Relaxed structures from a DFT study of Fe on Ga's site next to interstitial H in Ga2O3 (C2/m)

They can include metastable forms and reference structures, such as a clean host or a free molecule. Learned potentials proposed many of the starting structures, and made any amorphous part.

A periodic cell (FeGa67HO102, charge +2, net moment 4 μB), relaxed in HSE06:
171
Lattice="-3.3664 -4.563 -11.2802 -1.3865 -12.168 5.6401 -10.8923 6.084 -5.6401" pbc="T T T"
Ga -13.562 1.525 -15.258
O -13.09 -4.565 -13.487
O -13.093 -1.515 -13.485
O -13.081 1.537 -13.486
Ga -10.191 -3.047 -12.945
Ga -10.189 -0.014 -12.948
O -9.2 -1.525 -12.652
O -9.216 -4.572 -12.639
Ga -13.449 -6.077 -12.333
Ga -13.416 -3.042 -12.332
Ga -13.414 0.008 -12.328
O -11.548 -6.09 -11.645
O -5.419 -4.569 -11.638
O -11.53 -3.047 -11.642
O -11.527 0.011 -11.645
O -13.622 -7.606 -10.919
O -7.467 -6.099 -10.911
O -13.59 -4.567 -10.922
O -7.463 -3.044 -10.922
O -13.574 -1.517 -10.921
Ga -11.707 -10.655 -10.259
Ga -11.74 -7.603 -10.28
Ga -11.705 -4.553 -10.255
Ga -5.568 -6.088 -10.233
Ga -5.584 -3.049 -10.228
Ga -11.696 -1.52 -10.232
Ga -11.706 1.519 -10.231
O -9.839 -7.606 -9.872
O -3.655 -6.081 -9.912
O -9.788 -4.578 -9.871
O -9.784 -1.525 -9.907
O -9.77 1.534 -9.931
Ga -8.823 -9.106 -9.665
Ga -8.825 -6.106 -9.663
Ga -8.799 -3.047 -9.623
Ga -8.809 -0.003 -9.612
O -12.04 -12.159 -9.08
O -12.064 -9.121 -9.108
O -5.914 -7.603 -9.063
O -12.065 -6.089 -9.103
O -5.944 -4.577 -9.069
O -12.037 -3.046 -9.076
O -5.932 -1.521 -9.079
O -12.026 0.004 -9.074
O -12.022 3.045 -9.069
O -8.353 -12.145 -7.846
O -8.425 -8.995 -7.81
O -8.428 -6.215 -7.808
O -8.359 -3.066 -7.839
O -8.341 0.004 -7.844
Ga -5.456 -13.683 -7.297
Ga -5.445 -10.64 -7.303
Ga -11.716 -9.206 -7.347
Ga -5.375 -7.601 -7.315
Ga -11.723 -6.003 -7.342
Ga -5.457 -4.568 -7.303
Ga -11.589 -3.026 -7.299
Ga -5.475 -1.522 -7.303
Ga -11.587 0.005 -7.292
Ga -11.587 3.042 -7.283
O -4.472 -12.161 -7.006
O -10.605 -10.627 -7.027
O -4.437 -9.135 -7.006
O -4.436 -6.065 -7.009
O -10.614 -4.58 -7.021
O -4.487 -3.043 -7.008
O -10.595 -1.517 -7.005
O -10.593 1.525 -7.013
O -10.592 4.567 -7.043
O -10.776 -7.604 -6.859
Ga -8.678 -13.697 -6.699
Ga -8.705 -10.678 -6.661
Fe -8.604 -7.605 -6.655
Ga -8.716 -4.533 -6.656
Ga -2.583 -3.044 -6.682
Ga -8.687 -1.513 -6.69
Ga -8.687 1.521 -6.677
O -6.806 -13.673 -6.004
O -6.821 -10.593 -6.024
O -12.964 -9.124 -5.992
O -6.721 -7.603 -5.996
O -12.972 -6.084 -5.988
O -6.829 -4.617 -6.022
O -6.814 -1.542 -6.002
O -6.804 1.528 -6.008
H -10.942 -7.605 -5.835
O -8.853 -12.136 -5.278
O -8.86 -9.024 -5.335
O -8.865 -6.182 -5.333
O -2.702 -4.557 -5.273
O -8.863 -3.074 -5.27
O -2.749 -1.523 -5.265
O -8.851 -0.003 -5.276
O -8.847 3.051 -5.281
Ga -6.963 -12.172 -4.587
Ga -6.883 -9.125 -4.589
Ga -13.188 -7.603 -4.565
Ga -6.889 -6.09 -4.588
Ga -6.972 -3.044 -4.588
Ga -6.973 0.002 -4.589
Ga -6.954 3.043 -4.593
O -11.155 -7.604 -4.414
O -5.06 -15.214 -4.262
O -5.054 -12.16 -4.269
O -5.002 -9.13 -4.263
O -5.007 -6.091 -4.261
O -11.171 -4.571 -4.289
O -5.064 -3.063 -4.268
O -11.19 -1.512 -4.266
O -5.064 0.003 -4.273
O -11.181 1.528 -4.265
Ga -4.075 -13.69 -3.975
Ga -4.029 -10.66 -3.977
Ga -10.181 -9.132 -3.954
Ga -4.009 -7.609 -3.975
Ga -10.19 -6.07 -3.956
Ga -4.037 -4.56 -3.974
Ga -10.213 -3.032 -3.969
Ga -4.104 -1.526 -3.973
Ga -10.195 0.006 -3.977
Ga -10.188 3.047 -3.979
O -7.318 -10.624 -3.458
O -7.281 -7.607 -3.454
O -7.317 -4.59 -3.454
O -7.302 -1.529 -3.437
O -7.296 1.526 -3.435
O -3.609 -13.688 -2.196
O -3.576 -10.662 -2.2
O -9.728 -9.11 -2.206
O -3.576 -7.61 -2.198
O -9.737 -6.093 -2.207
O -3.587 -4.563 -2.199
O -9.744 -3.044 -2.201
O -3.606 -1.525 -2.208
O -3.593 1.518 -2.214
Ga -6.856 -10.638 -1.671
Ga -6.829 -7.606 -1.667
Ga -6.843 -4.57 -1.675
Ga -6.84 -1.527 -1.665
O -5.877 -12.165 -1.385
O -5.847 -9.13 -1.388
O -5.847 -6.083 -1.37
O -11.997 -4.56 -1.373
O -5.858 -3.052 -1.361
Ga -3.928 -6.09 -1.051
Ga -3.933 -3.045 -1.054
Ga -3.934 0 -1.055
Ga -3.978 -12.165 -1.04
Ga -3.932 -9.131 -1.048
Ga -10.076 -7.603 -1.021
Ga -10.09 -4.559 -1.043
O -2.039 -9.134 -0.361
O -8.174 -7.595 -0.368
O -2.042 -6.077 -0.357
O -8.188 -4.567 -0.374
O -2.043 -3.038 -0.358
O -4.108 -10.648 0.363
O -4.094 -7.602 0.36
O -10.241 -6.083 0.356
O -4.096 -4.551 0.37
Ga -2.218 -10.638 1.05
Ga -2.211 -7.596 1.05
Ga -2.198 -4.559 1.047
O -6.429 -9.117 1.369
O -6.422 -6.069 1.402
Ga -5.455 -10.646 1.654
Ga -5.435 -7.602 1.653
O -2.523 -12.168 2.21
O -2.54 -9.122 2.205
O -2.569 -6.068 2.211
Ga -2.09 -12.166 3.996

A periodic cell (FeGa67HO102, charge +1, net moment 5 μB), relaxed in HSE06:
171
Lattice="-3.3664 -4.563 -11.2802 -1.3865 -12.168 5.6401 -10.8923 6.084 -5.6401" pbc="T T T"
Ga -13.561 1.524 -15.255
O -13.095 -4.565 -13.487
O -13.101 -1.515 -13.484
O -13.08 1.535 -13.483
Ga -10.202 -3.051 -12.944
Ga -10.201 -0.022 -12.944
O -9.215 -4.571 -12.654
O -9.212 -1.533 -12.651
Ga -13.446 -6.081 -12.333
Ga -13.427 -3.043 -12.331
Ga -13.424 0.007 -12.324
O -11.548 -6.09 -11.65
O -5.412 -4.566 -11.641
O -11.547 -3.042 -11.647
O -11.542 0.004 -11.643
O -13.608 -7.607 -10.918
O -7.463 -6.087 -10.922
O -13.597 -4.567 -10.918
O -7.464 -3.046 -10.917
O -13.596 -1.517 -10.917
Ga -11.709 -10.661 -10.255
Ga -11.713 -7.605 -10.277
Ga -11.712 -4.55 -10.254
Ga -5.571 -6.083 -10.232
Ga -5.575 -3.043 -10.231
Ga -11.712 -1.518 -10.23
Ga -11.709 1.518 -10.226
O -9.814 -7.606 -9.864
O -3.653 -6.081 -9.915
O -9.806 -4.558 -9.918
O -9.8 -1.521 -9.911
O -9.79 1.525 -9.913
Ga -8.817 -9.135 -9.652
Ga -8.819 -6.076 -9.654
Ga -8.81 -3.041 -9.623
Ga -8.81 -0.005 -9.619
O -12.049 -12.168 -9.078
O -12.05 -9.12 -9.101
O -5.909 -7.601 -9.066
O -12.052 -6.092 -9.099
O -5.916 -4.566 -9.074
O -12.051 -3.042 -9.077
O -5.918 -1.522 -9.078
O -12.046 0.005 -9.072
O -12.019 3.051 -9.071
O -8.386 -9.139 -7.863
O -8.389 -6.072 -7.864
O -8.362 -12.169 -7.843
O -8.365 -3.043 -7.844
O -8.351 0.004 -7.845
Ga -5.454 -13.685 -7.296
Ga -5.45 -10.646 -7.299
Ga -11.69 -9.204 -7.34
Ga -5.386 -7.6 -7.309
Ga -11.692 -6.007 -7.339
Ga -5.456 -4.56 -7.301
Ga -11.596 -3.021 -7.301
Ga -5.466 -1.519 -7.303
Ga -11.594 0.008 -7.295
Ga -11.588 3.045 -7.285
O -4.465 -12.166 -7.009
O -10.619 -10.647 -7.017
O -4.443 -9.136 -7.009
O -4.44 -6.064 -7.014
O -10.624 -4.563 -7.016
O -4.473 -3.038 -7.011
O -10.604 -1.511 -7.009
O -10.601 1.525 -7.008
O -10.593 4.567 -7.038
O -10.728 -7.605 -6.857
Ga -8.685 -13.696 -6.688
Ga -8.696 -10.662 -6.675
Fe -8.561 -7.606 -6.727
Ga -8.702 -4.55 -6.677
Ga -2.573 -3.041 -6.68
Ga -8.691 -1.516 -6.689
Ga -8.691 1.518 -6.679
O -6.799 -13.687 -6.002
O -6.798 -10.639 -6.007
O -12.952 -9.121 -5.994
O -6.732 -7.603 -6.003
O -12.956 -6.086 -5.994
O -6.804 -4.572 -6.01
O -6.806 -1.524 -6.005
O -6.803 1.525 -6.005
H -10.887 -7.605 -5.824
O -8.854 -12.165 -5.278
O -8.839 -9.135 -5.277
O -8.842 -6.074 -5.277
O -2.706 -4.553 -5.272
O -8.859 -3.045 -5.278
O -2.731 -1.52 -5.266
O -8.854 0.002 -5.277
O -8.85 3.047 -5.277
Ga -6.959 -12.171 -4.593
Ga -6.939 -9.139 -4.584
Ga -13.159 -7.602 -4.571
Ga -6.942 -6.075 -4.585
Ga -6.967 -3.042 -4.599
Ga -6.968 0.001 -4.594
Ga -6.958 3.038 -4.593
O -11.126 -7.603 -4.42
O -5.046 -15.21 -4.263
O -5.044 -12.168 -4.265
O -5.032 -9.131 -4.263
O -5.035 -6.085 -4.267
O -11.182 -4.562 -4.272
O -5.055 -3.05 -4.269
O -11.19 -1.514 -4.268
O -5.056 0.004 -4.272
O -11.184 1.527 -4.266
Ga -4.059 -13.689 -3.975
Ga -4.046 -10.652 -3.978
Ga -10.157 -9.154 -3.962
Ga -4.046 -7.607 -3.98
Ga -10.161 -6.05 -3.962
Ga -4.053 -4.562 -3.979
Ga -10.203 -3.031 -3.979
Ga -4.087 -1.522 -3.974
Ga -10.198 0.005 -3.979
Ga -10.191 3.045 -3.979
O -7.301 -10.65 -3.434
O -7.293 -7.607 -3.444
O -7.302 -4.563 -3.436
O -7.299 -1.525 -3.44
O -7.302 1.521 -3.436
O -3.596 -13.687 -2.196
O -3.581 -10.655 -2.201
O -9.742 -9.117 -2.198
O -3.591 -7.607 -2.204
O -9.745 -6.09 -2.198
O -3.591 -4.56 -2.206
O -9.742 -3.043 -2.206
O -3.596 -1.523 -2.209
O -3.592 1.516 -2.207
Ga -6.845 -10.645 -1.658
Ga -6.832 -7.606 -1.665
Ga -6.834 -4.564 -1.666
Ga -6.838 -1.525 -1.669
O -5.862 -12.168 -1.371
O -5.847 -9.129 -1.376
O -5.847 -6.084 -1.376
O -11.992 -4.559 -1.368
O -5.852 -3.043 -1.354
Ga -3.931 -6.085 -1.051
Ga -3.931 -3.042 -1.051
Ga -3.962 -12.164 -1.04
Ga -3.934 -9.126 -1.046
Ga -10.076 -7.605 -1.026
Ga -10.084 -4.557 -1.042
Ga -3.934 -0.001 -1.05
O -2.045 -9.127 -0.361
O -8.181 -7.604 -0.37
O -2.046 -6.079 -0.361
O -8.183 -4.563 -0.371
O -2.043 -3.038 -0.359
O -4.101 -10.651 0.368
O -4.097 -7.604 0.364
O -10.237 -6.083 0.364
O -4.096 -4.557 0.359
Ga -2.205 -4.56 1.049
Ga -2.21 -10.635 1.053
Ga -2.212 -7.598 1.05
O -6.433 -9.127 1.369
O -6.436 -6.091 1.361
Ga -5.449 -10.648 1.661
Ga -5.442 -7.609 1.659
O -2.516 -12.17 2.208
O -2.545 -9.122 2.208
O -2.55 -6.076 2.208
Ga -2.085 -12.164 3.993

A periodic cell (FeGa67HO102, net moment 4 μB), relaxed in HSE06:
171
Lattice="-3.3664 -4.563 -11.2802 -1.3865 -12.168 5.6401 -10.8923 6.084 -5.6401" pbc="T T T"
Ga -13.569 1.518 -15.26
O -13.098 -4.564 -13.484
O -13.095 -1.516 -13.484
O -13.095 1.524 -13.488
Ga -10.204 -3.05 -12.942
Ga -10.211 -0.009 -12.947
O -9.209 -4.568 -12.657
O -9.222 -1.528 -12.647
Ga -13.415 -6.092 -12.332
Ga -13.42 -3.037 -12.323
Ga -13.435 0.006 -12.326
O -11.545 -6.09 -11.65
O -5.408 -4.566 -11.646
O -11.549 -3.04 -11.646
O -11.548 0.002 -11.643
O -13.602 -7.612 -10.925
O -7.458 -6.092 -10.925
O -13.599 -4.564 -10.92
O -7.464 -3.049 -10.91
O -13.601 -1.514 -10.912
Ga -11.754 -10.667 -10.249
Ga -11.733 -7.6 -10.233
Ga -5.576 -6.083 -10.225
Ga -11.714 -4.557 -10.233
Ga -5.565 -3.042 -10.233
Ga -11.718 -1.517 -10.227
Ga -11.716 1.522 -10.231
O -9.814 -7.581 -9.89
O -3.659 -6.091 -9.911
O -9.808 -4.553 -9.937
O -9.808 -1.523 -9.907
O -9.803 1.515 -9.92
Ga -8.91 -9.137 -9.797
Ga -8.794 -6.056 -9.613
Ga -8.816 -3.042 -9.613
Ga -8.827 -0.006 -9.603
O -12.065 -12.185 -9.08
O -12.067 -9.141 -9.098
O -5.903 -7.616 -9.065
O -12.073 -6.076 -9.088
O -5.885 -4.557 -9.082
O -12.061 -3.037 -9.073
O -5.895 -1.523 -9.069
O -12.053 0.004 -9.067
O -12.039 3.05 -9.079
H -7.325 -9.702 -8.302
O -8.208 -9.358 -8.047
O -8.28 -5.966 -7.891
O -8.378 -12.195 -7.824
O -8.358 -3.014 -7.842
O -8.359 0.003 -7.837
Ga -5.456 -13.699 -7.295
Ga -11.629 -9.132 -7.317
Ga -5.428 -7.594 -7.283
Ga -11.598 -6.092 -7.312
Ga -5.456 -4.555 -7.301
Ga -11.602 -3.045 -7.296
Ga -5.446 -1.517 -7.293
Ga -11.599 -0.002 -7.291
Ga -11.586 3.04 -7.306
Ga -5.374 -10.664 -7.247
O -10.642 -7.627 -7.078
O -4.434 -12.197 -7.009
O -10.604 -10.645 -7.047
O -4.433 -9.119 -7.002
O -4.452 -6.069 -7.016
O -10.618 -4.564 -7.018
O -4.456 -3.037 -7.013
O -10.618 -1.52 -6.998
O -10.61 1.517 -7.004
O -10.605 4.561 -7.015
Ga -8.693 -13.722 -6.676
Fe -8.692 -7.573 -6.677
Ga -8.686 -4.556 -6.691
Ga -2.55 -3.041 -6.684
Ga -8.695 -1.517 -6.677
Ga -8.69 1.523 -6.687
Ga -8.73 -10.731 -6.593
O -6.794 -13.695 -5.997
O -6.778 -10.674 -6.017
O -12.945 -9.135 -6
O -6.74 -7.631 -5.974
O -12.935 -6.08 -6.002
O -6.776 -4.531 -5.996
O -6.791 -1.509 -6.001
O -6.794 1.521 -6.008
O -8.854 -12.206 -5.25
O -8.836 -9.259 -5.279
O -2.711 -4.564 -5.277
O -8.856 -3.006 -5.275
O -2.702 -1.518 -5.279
O -8.849 0.003 -5.274
O -8.854 3.034 -5.283
O -8.833 -5.961 -5.238
Ga -6.939 -12.176 -4.578
Ga -6.954 -9.128 -4.606
Ga -13.08 -7.6 -4.601
Ga -6.97 -6.082 -4.603
Ga -6.955 -3.04 -4.601
Ga -6.953 -0.005 -4.596
Ga -6.964 3.031 -4.602
O -5.036 -15.208 -4.274
O -5.025 -12.17 -4.272
O -5.034 -9.136 -4.256
O -11.155 -7.601 -4.294
O -5.048 -6.087 -4.261
O -11.2 -4.547 -4.262
O -5.036 -3.036 -4.265
O -5.039 -0.002 -4.27
O -11.177 1.521 -4.26
O -11.209 -1.503 -4.245
Ga -4.045 -13.693 -3.979
Ga -4.038 -10.649 -3.97
Ga -10.183 -9.136 -4.002
Ga -4.059 -7.607 -3.979
Ga -10.186 -6.062 -3.989
Ga -4.063 -4.565 -3.988
Ga -10.204 -3.03 -3.988
Ga -4.046 -1.52 -3.986
Ga -10.185 0.001 -3.978
Ga -10.187 3.044 -3.978
O -7.268 -10.656 -3.433
O -7.317 -7.611 -3.439
O -7.277 -4.55 -3.438
O -7.287 -1.522 -3.434
O -7.298 1.513 -3.437
O -3.585 -13.691 -2.205
O -3.591 -10.646 -2.194
O -9.75 -9.133 -2.217
O -3.597 -7.603 -2.198
O -9.745 -6.083 -2.207
O -3.587 -4.566 -2.215
O -9.729 -3.046 -2.216
O -3.587 -1.523 -2.211
O -3.593 1.508 -2.202
Ga -6.827 -10.645 -1.657
Ga -6.847 -7.603 -1.668
Ga -6.846 -4.561 -1.674
Ga -6.829 -1.526 -1.661
O -5.839 -12.166 -1.366
O -5.848 -9.117 -1.362
O -5.855 -6.082 -1.371
O -11.991 -4.567 -1.373
O -5.846 -3.049 -1.351
Ga -10.079 -7.611 -1.066
Ga -3.938 -6.083 -1.059
Ga -10.076 -4.564 -1.057
Ga -3.925 -3.04 -1.066
Ga -3.927 -12.171 -1.042
Ga -3.937 -9.125 -1.039
Ga -3.931 -0.011 -1.043
O -2.055 -9.112 -0.355
O -8.198 -7.617 -0.377
O -8.182 -4.563 -0.369
O -2.039 -3.049 -0.364
O -2.048 -6.076 -0.336
O -4.1 -4.564 0.334
O -4.097 -10.639 0.37
O -4.105 -7.584 0.389
O -10.251 -6.093 0.355
Ga -2.209 -10.639 1.048
Ga -2.18 -4.545 1.029
Ga -2.226 -7.592 1.062
O -6.479 -6.119 1.332
O -6.437 -9.135 1.375
Ga -5.442 -10.651 1.664
Ga -5.46 -7.615 1.679
O -2.537 -12.168 2.202
O -2.559 -9.112 2.214
O -2.583 -6.03 2.267
Ga -2.086 -12.171 3.977

A periodic cell (FeGa67HO102, charge +2, net moment 4 μB), relaxed in DD-r2SCAN (26.5% exact exchange):
171
Lattice="-3.3153 -4.5262 -11.2031 -1.3831 -12.0698 5.6015 -10.7797 6.0349 -5.6015" pbc="T T T"
Ga -13.402 1.513 -15.15
O -12.935 -4.528 -13.394
O -12.938 -1.502 -13.391
O -12.924 1.526 -13.392
Ga -10.078 -3.023 -12.856
Ga -10.076 -0.015 -12.858
O -9.104 -4.536 -12.557
O -9.089 -1.514 -12.568
Ga -13.298 -6.028 -12.247
Ga -13.267 -3.018 -12.245
Ga -13.264 0.008 -12.241
O -11.415 -6.041 -11.562
O -5.344 -4.533 -11.553
O -11.398 -3.022 -11.557
O -11.396 0.012 -11.56
O -7.376 -3.02 -10.851
O -13.477 -7.545 -10.848
O -7.38 -6.05 -10.84
O -13.445 -4.53 -10.849
O -13.431 -1.505 -10.848
Ga -11.58 -10.57 -10.188
Ga -11.61 -7.543 -10.21
Ga -5.5 -6.038 -10.162
Ga -11.578 -4.517 -10.185
Ga -5.515 -3.025 -10.157
Ga -11.57 -1.508 -10.161
Ga -11.579 1.506 -10.159
O -9.663 1.521 -9.858
O -9.729 -7.546 -9.798
O -3.606 -6.031 -9.839
O -9.681 -4.54 -9.803
O -9.677 -1.512 -9.837
Ga -8.718 -9.036 -9.596
Ga -8.72 -6.055 -9.595
Ga -8.695 -3.021 -9.557
Ga -8.703 -0.003 -9.546
O -11.918 -12.062 -9.016
O -11.94 -9.047 -9.045
O -5.852 -7.541 -8.999
O -11.942 -6.041 -9.041
O -5.881 -4.54 -9.005
O -11.916 -3.022 -9.012
O -5.869 -1.509 -9.016
O -11.906 0.004 -9.01
O -11.899 3.02 -9.005
O -8.253 -12.05 -7.793
O -8.321 -8.937 -7.76
O -8.324 -6.151 -7.759
O -8.258 -3.039 -7.787
O -8.241 0.004 -7.79
Ga -5.385 -10.554 -7.251
Ga -11.598 -9.133 -7.297
Ga -5.317 -7.54 -7.263
Ga -11.605 -5.954 -7.293
Ga -5.397 -4.53 -7.251
Ga -5.416 -1.509 -7.253
Ga -5.396 -13.573 -7.246
Ga -11.473 -3.001 -7.248
Ga -11.471 0.005 -7.241
Ga -11.47 3.017 -7.232
O -4.414 -12.064 -6.96
O -10.492 -10.543 -6.979
O -4.381 -9.061 -6.959
O -4.38 -6.015 -6.962
O -10.501 -4.543 -6.974
O -4.429 -3.017 -6.962
O -10.481 -1.505 -6.959
O -10.479 1.512 -6.966
O -10.478 4.529 -6.995
O -10.654 -7.543 -6.814
Ga -8.582 -13.589 -6.651
Ga -8.609 -10.594 -6.62
Fe -8.515 -7.544 -6.607
Ga -8.62 -4.495 -6.615
Ga -2.545 -3.018 -6.633
Ga -8.593 -1.501 -6.643
Ga -8.592 1.508 -6.629
O -6.728 -13.564 -5.958
O -6.744 -10.51 -5.977
O -6.649 -7.542 -5.953
O -6.752 -4.578 -5.975
O -6.737 -1.529 -5.957
O -6.727 1.515 -5.962
O -12.825 -9.048 -5.945
O -12.833 -6.038 -5.942
H -10.826 -7.544 -5.797
O -8.771 -8.957 -5.297
O -8.775 -6.128 -5.295
O -8.763 -12.04 -5.246
O -2.669 -4.519 -5.239
O -8.773 -3.048 -5.239
O -2.715 -1.511 -5.232
O -8.761 -0.003 -5.243
O -8.757 3.025 -5.246
Ga -6.891 -12.074 -4.557
Ga -6.814 -9.053 -4.555
Ga -6.82 -6.04 -4.555
Ga -6.9 -3.021 -4.558
Ga -6.9 0.001 -4.558
Ga -6.882 3.017 -4.56
Ga -13.051 -7.541 -4.533
O -11.042 -7.542 -4.377
O -11.061 -4.533 -4.255
O -5.006 -15.091 -4.229
O -5.001 -12.061 -4.235
O -4.95 -9.057 -4.229
O -4.955 -6.042 -4.229
O -5.011 -3.04 -4.235
O -11.08 -1.499 -4.232
O -5.01 0.002 -4.241
O -11.071 1.516 -4.231
Ga -4.023 -13.579 -3.947
Ga -3.978 -10.574 -3.948
Ga -10.073 -9.06 -3.923
Ga -3.96 -7.549 -3.946
Ga -10.082 -6.019 -3.924
Ga -3.986 -4.525 -3.945
Ga -10.104 -3.006 -3.942
Ga -4.053 -1.515 -3.945
Ga -10.087 0.006 -3.949
Ga -10.08 3.023 -3.949
O -7.253 -10.54 -3.432
O -7.215 -7.546 -3.429
O -7.252 -4.553 -3.429
O -7.236 -1.518 -3.413
O -7.23 1.512 -3.41
O -3.561 -13.577 -2.181
O -3.528 -10.577 -2.184
O -9.624 -9.037 -2.187
O -3.53 -7.549 -2.182
O -9.632 -6.044 -2.189
O -3.54 -4.526 -2.183
O -9.64 -3.02 -2.186
O -3.559 -1.514 -2.193
O -3.546 1.504 -2.198
Ga -6.794 -10.553 -1.659
Ga -6.767 -7.546 -1.655
Ga -6.781 -4.533 -1.663
Ga -6.777 -1.515 -1.655
O -5.816 -12.067 -1.378
O -5.786 -9.058 -1.381
O -5.788 -6.034 -1.364
O -11.878 -4.524 -1.364
O -5.798 -3.027 -1.354
Ga -3.936 -12.068 -1.03
Ga -3.891 -9.058 -1.039
Ga -9.978 -7.542 -1.011
Ga -3.887 -6.041 -1.042
Ga -9.991 -4.522 -1.033
Ga -3.892 -3.021 -1.045
Ga -3.893 -0.001 -1.046
O -2.016 -9.061 -0.353
O -8.094 -7.535 -0.36
O -8.106 -4.53 -0.367
O -2.02 -6.028 -0.349
O -2.021 -3.014 -0.35
O -4.071 -10.564 0.358
O -4.059 -7.542 0.354
O -10.147 -6.034 0.353
O -4.061 -4.516 0.364
Ga -2.199 -10.552 1.045
Ga -2.194 -7.534 1.044
Ga -2.182 -4.522 1.041
O -6.373 -9.046 1.362
O -6.367 -6.023 1.393
Ga -5.401 -10.563 1.645
Ga -5.383 -7.544 1.642
O -2.509 -12.07 2.197
O -2.528 -9.049 2.192
O -2.558 -6.019 2.199
Ga -2.082 -12.068 3.97

A periodic cell (FeGa67HO102, charge +1, net moment 5 μB), relaxed in DD-r2SCAN (26.5% exact exchange):
171
Lattice="-3.3153 -4.5262 -11.2031 -1.3831 -12.0698 5.6015 -10.7797 6.0349 -5.6015" pbc="T T T"
Ga -13.4 1.511 -15.149
O -12.939 -4.528 -13.395
O -12.945 -1.503 -13.391
O -12.922 1.523 -13.39
Ga -10.087 -3.028 -12.856
Ga -10.086 -0.023 -12.855
O -9.102 -4.535 -12.57
O -9.099 -1.522 -12.566
Ga -13.295 -6.032 -12.247
Ga -13.277 -3.018 -12.245
Ga -13.273 0.007 -12.239
O -11.415 -6.041 -11.566
O -5.337 -4.529 -11.557
O -11.414 -3.018 -11.564
O -11.409 0.005 -11.558
O -7.375 -6.039 -10.85
O -13.462 -7.546 -10.847
O -13.451 -4.531 -10.846
O -7.376 -3.021 -10.846
O -13.45 -1.505 -10.846
Ga -11.581 -10.575 -10.185
Ga -11.584 -7.544 -10.207
Ga -5.502 -6.034 -10.161
Ga -11.583 -4.514 -10.185
Ga -5.505 -3.019 -10.161
Ga -11.584 -1.506 -10.16
Ga -11.581 1.506 -10.155
O -9.705 -7.545 -9.792
O -3.603 -6.031 -9.842
O -9.697 -4.52 -9.849
O -9.691 -1.509 -9.84
O -9.682 1.512 -9.841
Ga -8.711 -9.063 -9.584
Ga -8.713 -6.026 -9.586
Ga -8.704 -3.016 -9.557
Ga -8.704 -0.005 -9.553
O -11.926 -12.07 -9.015
O -11.927 -9.046 -9.039
O -5.845 -7.54 -9.002
O -11.929 -6.044 -9.037
O -5.851 -4.529 -9.011
O -11.929 -3.018 -9.014
O -5.854 -1.509 -9.015
O -11.924 0.004 -9.009
O -11.897 3.026 -9.007
O -8.26 -12.073 -7.79
O -8.283 -9.071 -7.81
O -8.286 -6.018 -7.812
O -8.263 -3.017 -7.791
O -8.249 0.005 -7.792
Ga -11.572 -9.132 -7.291
Ga -5.327 -7.539 -7.257
Ga -11.575 -5.957 -7.29
Ga -5.396 -4.523 -7.251
Ga -11.478 -2.996 -7.251
Ga -5.406 -1.507 -7.253
Ga -5.394 -13.575 -7.246
Ga -5.39 -10.56 -7.249
Ga -11.476 0.008 -7.245
Ga -11.47 3.019 -7.234
O -4.408 -12.068 -6.963
O -10.504 -10.562 -6.971
O -4.386 -9.062 -6.963
O -4.383 -6.014 -6.967
O -10.509 -4.526 -6.97
O -4.416 -3.013 -6.965
O -10.489 -1.499 -6.963
O -10.486 1.512 -6.962
O -10.478 4.53 -6.991
O -10.613 -7.544 -6.812
Fe -8.477 -7.545 -6.673
Ga -8.588 -13.587 -6.641
Ga -8.6 -10.578 -6.632
Ga -8.606 -4.512 -6.634
Ga -2.534 -3.016 -6.632
Ga -8.595 -1.503 -6.642
Ga -8.595 1.505 -6.631
O -6.721 -13.577 -5.956
O -6.721 -10.554 -5.961
O -6.654 -7.542 -5.955
O -6.726 -4.535 -5.964
O -6.728 -1.512 -5.96
O -6.725 1.512 -5.959
O -12.815 -9.046 -5.948
O -12.818 -6.039 -5.947
H -10.776 -7.544 -5.786
O -8.762 -12.067 -5.246
O -8.75 -9.06 -5.244
O -8.753 -6.027 -5.244
O -2.672 -4.517 -5.238
O -8.768 -3.021 -5.246
O -2.697 -1.508 -5.233
O -8.763 0.001 -5.244
O -8.759 3.022 -5.243
Ga -6.886 -12.073 -4.562
Ga -6.865 -9.065 -4.553
Ga -6.868 -6.028 -4.554
Ga -6.894 -3.019 -4.568
Ga -6.895 0 -4.562
Ga -6.885 3.013 -4.561
Ga -13.024 -7.541 -4.539
O -11.016 -7.542 -4.382
O -4.992 -15.088 -4.23
O -4.99 -12.069 -4.231
O -4.978 -9.058 -4.23
O -4.981 -6.036 -4.234
O -11.07 -4.525 -4.239
O -5.001 -3.026 -4.236
O -11.078 -1.502 -4.236
O -5.002 0.003 -4.239
O -11.072 1.515 -4.233
Ga -3.994 -7.546 -3.951
Ga -4.002 -4.526 -3.951
Ga -10.094 -3.007 -3.951
Ga -10.089 0.005 -3.951
Ga -4.007 -13.579 -3.947
Ga -3.994 -10.567 -3.949
Ga -10.05 -9.08 -3.931
Ga -10.054 -6.002 -3.931
Ga -4.036 -1.511 -3.946
Ga -10.083 3.021 -3.95
O -7.234 -10.563 -3.41
O -7.226 -7.546 -3.419
O -7.235 -4.527 -3.413
O -7.232 -1.514 -3.416
O -7.234 1.508 -3.411
O -3.547 -13.577 -2.181
O -3.532 -10.571 -2.185
O -9.637 -9.043 -2.181
O -3.543 -7.546 -2.188
O -9.639 -6.041 -2.181
O -3.544 -4.524 -2.19
O -9.637 -3.019 -2.19
O -3.549 -1.511 -2.194
O -3.544 1.502 -2.192
Ga -6.769 -7.546 -1.653
Ga -6.77 -4.528 -1.655
Ga -6.775 -1.514 -1.658
Ga -6.781 -10.559 -1.647
O -5.8 -12.071 -1.364
O -5.786 -9.056 -1.369
O -5.785 -6.035 -1.369
O -11.873 -4.523 -1.361
O -5.791 -3.02 -1.348
Ga -3.92 -12.067 -1.03
Ga -3.891 -9.053 -1.038
Ga -9.977 -7.544 -1.017
Ga -3.889 -6.036 -1.043
Ga -9.984 -4.521 -1.034
Ga -3.89 -3.018 -1.042
Ga -3.892 -0.002 -1.041
O -2.021 -9.054 -0.354
O -8.099 -7.544 -0.362
O -2.022 -6.03 -0.353
O -8.101 -4.527 -0.365
O -2.019 -3.013 -0.351
O -4.063 -10.566 0.363
O -4.061 -7.543 0.358
O -10.142 -6.035 0.359
O -4.059 -4.521 0.353
Ga -2.191 -10.55 1.047
Ga -2.193 -7.537 1.043
Ga -2.187 -4.524 1.043
O -6.375 -9.054 1.363
O -6.379 -6.043 1.354
Ga -5.388 -7.548 1.648
Ga -5.394 -10.563 1.651
O -2.503 -12.072 2.195
O -2.531 -9.049 2.194
O -2.536 -6.028 2.195
Ga -2.076 -12.066 3.967
